DFT results

Calculations on the reaction [C5H13O2Si]* + Mo(PhEt)2 → [C5H13O2Si]Mo(PhEt)* + PhEt (Mo(PhEt)2 = bis(ethylbenzene)molybdenum) at a full inhibitor layer of trimethoxy(propyl)silane (bound by Si(nPr)(OMe)3 + H* → SiC5H13O2* + CH4O; 2.8 per nm²) on amorphous SiO2 with 4.1 OH per nm² (1.45 nm² cell, gas at 10 Pa) with transition-state theory on r2SCAN+rVV10 (remark: not checked against measurements; from a constrained structure, not a true saddle; one patch of a glass that a learned potential made; the slab has a lower form; with estimated vibrations) yield a Arrhenius activation energy of the reaction from the adsorbed state (250 °C) of 2.94 eV, a log10 of the prefactor of the reaction from the adsorbed state in s⁻¹ (250 °C) of 12.7, a log10 of the rate constant of the reaction from the adsorbed state in s⁻¹ (250 °C) of -15.6 and a log10 of the reaction probability per collision (250 °C) of -28.2.
With transition-state theory on r2SCAN+rVV10, we obtain for the reaction [C4H10O3P]H* + HfI4 → [C4H10O3P]HfI3* + HI at a full inhibitor layer of butylphosphonic acid (bound by BuPO3H2 → PC4H10O3* + ½ H2; 5.7 per nm²) on bare ruthenium(0001) (at a gas pressure of 10 Pa, in a 1.57 nm² simulation cell) (remark: not checked against measurements; from a constrained structure, not a true saddle; the reference layer relaxed to a lower form; with estimated vibrations) a Arrhenius activation energy of the reaction from the adsorbed state (250 °C) of 4.05 eV, a log10 of the prefactor of the reaction from the adsorbed state in s⁻¹ (250 °C) of 12.4, a log10 of the rate constant of the reaction from the adsorbed state in s⁻¹ (250 °C) of -26.6 and a log10 of the reaction probability per collision (250 °C) of -39.3.
With transition-state theory on ωB97M-V//r2SCAN+rVV10, we obtain for the reaction Mo(CO)6 → Mo(CO)5* + CO at a full inhibitor layer of (dimethylamino)dimethyl(octyl)silane (bound by SiMe2(nOct)(NMe2) + H* → SiC10H23* + C2H7N; 2.7 per nm²), less one molecule per cell, on OH-terminated amorphous Al2O3 (7.2 OH nm⁻²) (at a gas pressure of 10 Pa, in a 1.11 nm² simulation cell) (remark: not checked against measurements; an unconfirmed saddle; one patch of a glass that a learned potential made; the slab has a lower form; with estimated vibrations) a Arrhenius activation energy of the reaction from the adsorbed state (250 °C) of 1.73 eV, a log10 of the rate constant of the reaction from the adsorbed state in s⁻¹ (250 °C) of -4.4, a log10 of the reverse rate constant in s⁻¹ (250 °C) of 6.0 and a log10 of the reaction probability per collision (250 °C) of -16.1.
Calculations on the reaction O-H* + Hf(OtBu)4 → O-Hf(OtBu)3* + tBuOH (Hf(OtBu)4 = tetrakis(tert-butoxo)hafnium) at a full inhibitor layer of butanethiol (bound by BuSH + OH* → C4H9S* + H2O; 3.3 per nm²), less one molecule per cell, on OH-terminated amorphous HfO2 (6.7 OH nm⁻²) (at a gas pressure of 10 Pa, in a 1.19 nm² simulation cell) with transition-state theory on HSE06-D3(BJ)//r2SCAN+rVV10 (remark: not checked against measurements; an unconfirmed saddle; crowded by its periodic images; one patch of a glass that a learned potential made; with estimated vibrations) yield a Arrhenius activation energy of the reaction from the adsorbed state (250 °C) of 0.32 eV and a log10 of the rate constant of the reaction from the adsorbed state in s⁻¹ (250 °C) of 7.3.
With transition-state theory on r2SCAN+rVV10, we obtain for the reaction N-H* + SiH2I2 → N-SiH2I* + HI on a-Si3N4 with 4.3 NH2/nm² and 4.3 NH/nm² (at a gas pressure of 10 Pa, in a 1.16 nm² simulation cell) (remark: this method missed its lab check on sticking probabilities; its edge-sharing tetrahedra may be unusually reactive; one patch of a glass that a learned potential made; the adsorbed molecule has a nearly broken bond; the slab has a lower form) a Arrhenius activation energy of the reaction from the adsorbed state (250 °C) of 0.44 eV, a log10 of the prefactor of the reaction from the adsorbed state in s⁻¹ (250 °C) of 11.7 and a log10 of the rate constant of the reaction from the adsorbed state in s⁻¹ (250 °C) of 7.5.
Calculations on the reaction [C6H13S]* + HfCl4 → Cl* + [C6H13S]HfCl3 at a full inhibitor layer of hexanethiol (bound by HexSH → C6H13S* + ½ H2; 6.1 per nm²), less one molecule per cell, on bare copper(111) (at a gas pressure of 10 Pa, in a 1.48 nm² simulation cell) with transition-state theory on r2SCAN+rVV10 (remark: not checked against measurements; from a constrained structure, not a true saddle; the products lie above the transition state; the top may be a constrained point on the way into the layer; with estimated vibrations) yield a Arrhenius activation energy of the reaction from the adsorbed state (250 °C) of 1.03 eV, a log10 of the prefactor of the reaction from the adsorbed state in s⁻¹ (250 °C) of 12.1, a log10 of the rate constant of the reaction from the adsorbed state in s⁻¹ (250 °C) of 2.1 and a log10 of the reaction probability per collision (250 °C) of -10.8.
With transition-state theory on r2SCAN+rVV10, we obtain for the reaction Mo(PhEt)2 → C16H19Mo* + H* (by C-H scission, on the surface's metal atoms; Mo(PhEt)2 = bis(ethylbenzene)molybdenum) at a full inhibitor layer of butanethiol (bound by BuSH → C4H9S* + ½ H2; 5.6 per nm²) on TiN(100) (clean surface) (at a gas pressure of 10 Pa, in a 1.78 nm² simulation cell) (remark: not checked against measurements; from a constrained structure, not a true saddle; its electronic state is in doubt; the inhibitors move aside, over an unknown barrier; the reference layer relaxed to a lower form; with estimated vibrations) a Arrhenius activation energy of the reaction from the adsorbed state (250 °C) of 4.42 eV, a log10 of the prefactor of the reaction from the adsorbed state in s⁻¹ (250 °C) of 12.8 and a log10 of the rate constant of the reaction from the adsorbed state in s⁻¹ (250 °C) of -29.8.
Calculations on the reaction HfCp(NMe2)3 → C11H22HfN3* + H* (by C-H scission; HfCp(NMe2)3 = (cyclopentadienyl)tris(dimethylamido)hafnium) at a full inhibitor layer of trimethylamine (bound by NMe3 → C3H8N* + ½ H2; 3.4 per nm²), less one molecule per cell, on bare tungsten(110) (at a gas pressure of 10 Pa, in a 1.48 nm² simulation cell) with transition-state theory on r2SCAN+rVV10 (remark: not checked against measurements; with estimated vibrations) yield a Arrhenius activation energy of the reaction from the adsorbed state (250 °C) of 0.72 eV, a log10 of the prefactor of the reaction from the adsorbed state in s⁻¹ (250 °C) of 8.2, a log10 of the rate constant of the reaction from the adsorbed state in s⁻¹ (250 °C) of 1.3, a log10 of the reverse rate constant in s⁻¹ (250 °C) of 5.9 and a log10 of the reaction probability per collision (250 °C) of -8.6.